Task: estimate the rev-vdW-DF2 result for an In atom occupying a Zn lattice site (InZn) in ZnNi2Se4 (space group I41/amd, tetragonal) (substitution level 1/4).
Answer: density of states within about 0.4 eV of the Fermi level 0.626 states/eV per atom

Q: What does mBEEF give for the KCrS2(11-20) surface (space group P-3m1, trigonal) (thickness t = 7.2 Å)?
A: The calculated band gap is 0.80 eV.

Q: What does SCAN+rVV10 give for Al5P4Sb (space group I-4, tetragonal) (remark: doubtful)?
A: The mean electron mass is 0.32 m_e.

Q: What does r²SCAN give for a neutral Ge-on-Si antisite defect (GeSi) (site 5 of 10) in SnGeSi10 (space group P3m1, trigonal) (48-atom simulation cell)?
A: The mean outward shift of the defect site's first shell of neighbours is 0.030 Å and the largest shift of a host atom is 0.034 Å.

Q: What does HLE16 give for a neutral Ba-on-U antisite defect (BaU) in Ba2CaUO6 (space group P21/c, monoclinic) (40-atom simulation cell)?
A: The net spin moment of the cell is 3.997 μB and the largest spin moment on one atom is 0.562 μB.

Task: estimate the HSE12 result for a sheet of NiO2 (space group R-3m) (4 layers).
Answer: ionization energy 9.96 eV

Task: estimate the HSEsol result for W3VS7Te (space group P1, triclinic) (remark: doubtful).
Answer: density of states within about 0.4 eV of the Fermi level 0.220 states/eV per atom

Q: What does rev-vdW-DF2 give for a freestanding sheet of RuInI6 (space group C2, monoclinic) (number of layers: 1)?
A: The net moment is 0.12 μB/atom.

Task: estimate the r²SCAN+rVV10 result for a freestanding sheet of WSTe (remark: doubtful).
Answer: electron affinity 4.56 eV

Q: What does r²SCAN give for ScGeSe (space group P4/nmm, tetragonal)?
A: The density of states within about 0.4 eV of the Fermi level is 0.351 states/eV per atom.

Q: What does HSE06 give for a W atom occupying a Hf lattice site (WHf) in HfNbNiGe2 (space group C2/m, monoclinic) (substitution level 1/6) (remark: doubtful: the average over energy may be far from the value at the Fermi level itself, and can even change the other way)?
A: The density of states within about 0.4 eV of the Fermi level is 0.352 states/eV per atom.

Task: estimate the GGA-PBEsol result for the MgRuGa2(010) surface (space group P21/c, monoclinic) (thickness t = 11.1 Å).
Answer: surface energy 1.70 J/m2

Q: What does PET-OMat-S (machine-learned potential) give for Fe2Co3Si3 (space group Amm2, orthorhombic)?
A: The energy of formation is -0.43 eV/atom.

Q: What does GGA-PBEsol give for a Cd atom occupying a Bi lattice site (CdBi) in a sheet of Bi2Sb2S3Te3 (substitution level 1/4) (remark: doubtful: the moment doesn't fit the electron count, so bands are partly filled on this k-mesh)?
A: The net spin moment of the cell is 0.522 μB and the largest spin moment on one atom is 0.065 μB.

Q: What does HSE06 give for a neutral native Y interstitial (Y_i) in YZnGa2 (space group P4/mmm, tetragonal) (32-atom simulation cell)?
A: The density of states within about 0.4 eV of the Fermi level is 0.360 states/eV per atom.

Task: estimate the HSE06 result for the (101) surface of Ir3Si (space group I4/mcm) (8.7 Å film).
Answer: density of states within about 0.2 eV of the Fermi level 0.423 states/eV per atom

Q: What does GGA-PBEsol give for MgZnSe2 (space group Cmmm)?
A: The mean electron mass is 0.15 m_e.

Task: estimate the rev-vdW-DF2 result for MnFe6Ga (space group P-6m2, hexagonal) (remark: doubtful).
Answer: calculated band gap 0.00 eV

Q: What does GGA-PBEsol give for a neutral Ir monovacancy (VIr) (site 1 of 2) in CrIr2Rh (space group I-4m2, tetragonal) (32-atom simulation cell) (remark: doubtful)?
A: The net spin moment of the cell is 9.199 μB.

Q: What does HSE06 give for Zr6FeBi2 (space group P31m, trigonal)?
A: The density of states within about 0.4 eV of the Fermi level is 0.660 states/eV per atom.

Q: What does r²SCAN give for the Pb2HgF6(001) surface (space group Immm, orthorhombic) (thickness t = 12.2 Å)?
A: The ionization energy is 6.59 eV.

Task: estimate the vdW-DF result for pyrochlore-type Sc2Si2O7 (remark: doubtful: it includes the strain energy of another functional's geometry).
Answer: energy of formation -3.26 eV/atom

Task: estimate the MS1 result for Ti2RuRh (space group Fm-3m, cubic).
Answer: density of states within about 0.4 eV of the Fermi level 0.925 states/eV per atom

Q: What does OFR2 give for NbGe (space group P213)?
A: The density of states within about 0.2 eV of the Fermi level is 0.484 states/eV per atom.